Computed values

Q: What does HSE03 give for monoclinic LaTaCl₈ [P2]?
A: The calculated E_gap is 2.95 eV.

Task: estimate the PBEsol result for cubic CsKAgBiBr₆ [F4̄3m].
Answer: lattice constant a 11.15 Å, density 4.634 g cm⁻³, mean nearest-neighbour distance 2.992 Å, shortest K–X distance (X in the first shell) 3.944 Å and longest K bond length in the first coordination shell 3.944 Å

Q: What does LDA give for MoTiS3Te [P3m1]?
A: The total magnetic moment per atom is 0.05 μB per atom.

Q: What does rev-vdW-DF2 give for rhombohedral GeSb₂Se₂Te₂ [R3m] (+1% uniaxial strain parallel to [112̄0]) (remark: doubtful: the gap is so narrow that the bands may be crossed or inverted)?
A: The calculated direct band gap is 0.189 eV.

Q: What does PET-OMat-S (machine-learned potential) give for orthorhombic FeCoNi₂ [Pmm2]?
A: The E_form is -0.06 eV atom⁻¹.

Task: estimate the PBEsol result for monoclinic Zr₄Hf₃N₇ [C2/m].
Answer: E_form -1.98 eV atom⁻¹

Task: estimate the PBE0 result for tetragonal In₃P₂As [I4̄m2].
Answer: calculated direct band gap 1.375 eV

Q: What does PBEsol+D3 give for trigonal SnGeO₄ [P321] (under 1 GPa)?
A: The calculated E_gap is 2.35 eV.

Q: What does LDA give for trigonal MgZn₅Se₆ [P3m1] (+0.8% (101̄0) biaxial strain)?
A: The c-axis lattice parameter is 19.79 Å, the density is 5.077 g cm⁻³, the mean nearest-neighbour distance is 2.433 Å, the shortest Se–X distance (X in the first shell) is 2.423 Å, the longest Se bond length in the first coordination shell is 2.571 Å and the (101̄0) out-of-plane strain is -0.708 %.

Q: What does PBE+D3(BJ) give for monoclinic NbWS₃Se [C2/m] (+0.75% (100) biaxial strain)?
A: The atomic volume is 18.9 A^3/atom.

Task: estimate the PBE result for hexagonal SrIn₂ [P6₃/mmc].
Answer: atomic volume 30.6 A^3/atom

Task: estimate the PBEsol result for monoclinic In₂GaAlAs₄ [Cm].
Answer: atomic volume 25.3 A^3/atom

Q: What does PBEsol give for tetragonal ScCu₂ [I4/mmm] (under 2.5 GPa)?
A: The lattice constant a is 3.229 Å, the c-axis lattice parameter is 8.213 Å, the density is 6.672 g cm⁻³, the mean nearest-neighbour distance is 2.623 Å, the shortest Sc–X distance (X in the first shell) is 2.673 Å and the longest Sc bond length in the first coordination shell is 2.696 Å.

Task: estimate the LDA result for monoclinic InAlN₂ [Cm] (+3% uniaxial strain parallel to [100]).
Answer: calculated direct band gap 1.301 eV
As measured, Al0.5In0.5N (alloy, wurtzite, P63mc) has an optical gap of 2.56 eV (film, sputtered on sapphire, degenerate n-type 10^20-10^21 cm-3, Burstein-Moss shifted).

Task: estimate the PBEsol result for a 2D sheet of SnSSe (-1% equibiaxial in-plane strain).
Answer: lowest optical-branch frequency at the BZ center (negative for an imaginary mode) 134.4 1/cm

Task: estimate the PBEsol result for cubic SiPb [Fm3̄m].
Answer: atomic volume 24.2 A^3/atom